Computed values

r2SCAN run on LaNi5In7 (space group Imm2) finished: density of states at the Fermi energy = 0.53 per eV per atom
r2SCAN run on MoV₂Ta (space group #123) finished: absorption cross section per particle volume (C_abs/V) for a small sphere immersed in water, 400 to 700 nm = 11 μm²/μm³, absorption cross section per particle volume (C_abs/V) for a small sphere immersed in water, 700 to 1350 nm = 4.8 μm²/μm³
r2SCAN run on Cs₂LiLaB₂O₆ (space group #57) finished: ΔEf = -2.72 eV per atom
r2SCAN run on Hg₃NaK₄F₁₂ (space group #229) finished: 3p-projected electron count per K site in the occupied bands = 6.0, barycentre of the filled part of the K 3p band referenced to the Fermi energy = -11.95 eV, 5d-projected electron count per Hg site in the occupied bands = 9.8, barycentre of the filled part of the Hg 5d band referenced to the Fermi energy = -4.67 eV, 2p-projected electron count per F site in the occupied bands = 5.7, barycentre of the filled part of the F 2p band referenced to the Fermi energy = -2.79 eV
r2SCAN+rVV10 run on RuLaGeO (space group #129) finished: 4s-projected electron count per Ge site in the occupied bands = 1.4, barycentre of the filled part of the Ge 4s band referenced to the Fermi energy = -8.81 eV, 4p-projected electron count per Ge site in the occupied bands = 2.7, barycentre of the filled part of the Ge 4p band referenced to the Fermi energy = -2.90 eV, 2p-projected electron count per O site in the occupied bands = 4.7, barycentre of the filled part of the O 2p band referenced to the Fermi energy = -3.86 eV
HSE06 run on KH₃Se₂O₆ (potassium trihydrogen selenite) (space group #60) finished: calculated direct band gap = 6.08 eV, calculated Eg (with SOC) = 6.08 eV; vs lab value: optical gap 4.88 eV (single crystal, 293 K, optical absorption edge)
r2SCAN+rVV10 run on TaTl₃Se₃S (space group #160) finished: single-crystal elastic constant C11 = 37.5 GPa, single-crystal elastic constant C12 = 19.4 GPa, single-crystal elastic constant C13 = 21.1 GPa, single-crystal elastic constant C33 = 38.4 GPa, single-crystal elastic constant C44 = 12.6 GPa, single-crystal elastic constant C14 = -7.6 GPa
r2SCAN run on Sc2ZnGa (space group Fm-3m) finished: cell volume per atom = 18.5 Å3/atom
r2SCAN run on Li2MnGeSe4 (space group Pmn21) finished: ΔEf = -0.93 eV per atom
r2SCAN + spin-orbit coupling run on RbBi (space group P21/c) finished: VB spin splitting = 0.00 meV, spin-splitting parameter α of the valence band = 0.00 eV Å, conduction-electron spin splitting = 0.00 meV, spin-splitting parameter α of the conduction band = 0.00 eV Å
r2SCAN+rVV10 run on CuAgTl₂Cl₄ (space group #121) finished: ΔE(VB1–VB2) = 0.01 eV
r2SCAN+rVV10 run on Ga₂Ba₃Se₆ (space group #15) finished: shear modulus G = 17.1 GPa, Young's modulus of elasticity = 43.9 GPa, Poisson's ratio = 0.28, density ρ = 5.16 g/cm3, bulk modulus B = 32.7 GPa, elastic anisotropy index Aᵁ = 0.59
r2SCAN+rVV10 shifted to the HSE06 gap run on C₉H₁₃NO₂S (space group #4) finished: photon energy at which the direct absorption coefficient reaches 1 μm⁻¹ = 5.03 eV, calculated absorption threshold measured from the band-gap energy = 0.00 eV, photon energy at which the direct absorption coefficient reaches 10 μm⁻¹ = 5.08 eV, 589 nm absorption coefficient due to k-conserving transitions = 0.00 per μm, ideal solar cell efficiency for a 0.5 μm thick absorber with direct absorption only = 0.0 %
r2SCAN run on Sn₆PdY₂ (space group #65) finished: bulk resistivity times mean free path along the axis where the product is largest = 40.5 ×10⁻¹⁶ Ω m²
r2SCAN shifted to the HSE06 gap run on RbIrF5 (space group C2/c) finished: long-wavelength refractive index = 1.63, high-frequency dielectric constant = 2.65, n(589 nm) = 1.67, long-wavelength birefringence = 0.027, refractive-index anisotropy at 589 nm = 0.054, photon energy at which the direct absorption coefficient reaches 1 μm⁻¹ = 2.99 eV
HSE06 run on NaFeSe₂O₆ (space group #62) finished: calculated band gap = 3.37 eV